formula & system & functional & remark & result \\
\hline
4H-SiC(0001) with one OH on every top-layer Si atom & ordered monolayer of the aminosilane C8H21NSi (O-H* + R-SiMe2(NMe2) → O-SiMe2R* + HNMe2, R = butyl) & r2SCAN+rVV10 on rev-vdW-DF2 geometries & not checked against measurements; on the hexagonally stacked one of this polytype's two terraces; a small difference, which magnifies errors & reaction energy ΔE$_{r}$ per molecule inserted into the monolayer (from 2.04 to 2.44 molecules/nm², negative if downhill) 0.4 eV \\
(100) surface of HfF$_{4}$ & reaction Hf* + 4 F* + 2 N2H4(g) → Hf vacancy + HfF4(N2H4)2(g) at a top Hf atom (originally bonded to 6 F), surface unit cell of 1.52 nm² & ωB97M-V//r2SCAN+rVV10 & not checked against measurements & overall reaction energy per removed atom 1.38 eV \\